Formula  Method  Remark  ΔH_rxn(298 K) [eV]
reaction NiCp2(g) + 25/2 O2(g) → Ni(s) + 10 CO2(g) + 5 H2O(g)  ωB97M-V with measured sublimation enthalpies  this method missed its lab check  -55.57